First-principles data

a NiVGe(001) slab (P2_1/m) (6.7 Å thick film) was studied in LDA, where its calculated Eg equals 0.0 eV. Cd_Cu (next to 8 Al and 4 Pt) in Al3Cu2Pt3 (P4mm) (1 out of 8) was studied in r2SCAN, where its length of lattice vector a equals 3.964 Å, its lattice constant c equals 7.446 Å, its average nearest-neighbor distance at the 12-coordinate dopant site equals 2.841 Å and its volume change per atom equals 2.411 %. CrTiC (R3m) was studied in MS-B86bl, where its D(E) averaged from about 0.2 eV below to about 0.2 eV above EF equals 0.828 states/eV per atom and its Fermi-surface average of vF equals 2.389 10⁵ m/s. Within r2SCAN+SOC, Zn_Ga in Sn4GaMg3 (Pmmm) (1 out of 4) (remark: doubtful) is found to have a D(E) averaged from about 0.4 eV below to about 0.4 eV above EF of 0.360 states/eV per atom. Within r2SCAN, a Pt3GeBi5(10-10) slab (P31m) (11.4 Å thick film) is found to have a γ_surf of 0.6 J m-2. Within r2SCAN, a neutral Al vacancy (site 3 of 3) in La2Pt3Al4Sn (P-4m2) (30-atom cell) is found to have an average outward breathing displacement of the defect's nearest neighbours of -0.103 Å and a maximum host-atom displacement of 0.579 Å. Ru substituting for Co (site 2 of 4) in Rh3Co7 (P-6m2) (14.3% Ru) was studied in r2SCAN, where its length of lattice vector a equals 2.612 Å, its lattice constant c equals 20.64 Å, its average nearest-neighbor distance at the 12-coordinate dopant site equals 2.598 Å and its volume change per atom equals 2.712 %. Within r2SCAN+SOC, neutral Sc_Si (next to 6 Sc and 3 Zr) in ZrScSi (P-62m) (simulation box of 27 atoms) is found to have a D(E) averaged from about 0.4 eV below to about 0.4 eV above EF of 0.907 states/eV per atom. Within PBEsol+U, the (11-20) surface of SrCoAsO6 (P312) (7.3 Å film) is found to have a net spin moment of 0.2 μB per atom. Within DD-RSH-CAM, neutral H_i in CuYSe2 (P3m1) (simulation box of 36 atoms) is found to have a M_tot per cell of 1 μ_B and a maximum local spin moment of 0.535 μ_B. Within PET-OMat-S (machine-learned potential), the (11-20) surface of PbSn2Se2Te (P3m1) (8.6 Å film) is found to have a γ_surf of 0.2 J m-2. Within LDA, Pt3TaSe6Te2 (P3m1) is found to have a D(E) averaged from about 0.4 eV below to about 0.4 eV above EF of 0.393 states/eV per atom. Within r2SCAN, Y6C3Se2 (C2/m) is found to have a D(E) averaged from about 0.4 eV below to about 0.4 eV above EF of 0.368 states/eV per atom. an Al2NiLu(001) slab (Cmcm) (16.9 Å thick film) was studied in HSE06 (remark: doubtful: it includes the strain energy of another functional's geometry), where its γ_surf equals 2.0 J m-2. Within r2SCAN, Pd_Cu in CuRu2Ti3 (P4/mmm) (1 out of 4) is found to have a D(E) averaged from about 0.4 eV below to about 0.4 eV above EF of 0.618 states/eV per atom. Cd_In (site 3 of 5) in Ga3In5Se5S3 (Cm) (10% Cd-doped) was studied in HSEsol (remark: doubtful), where its calculated largest spacing between adjacent energy levels near the Fermi level equals 0.811 eV, its M_tot per cell equals 0.500 μ_B and its maximum local spin moment equals 0.075 μ_B.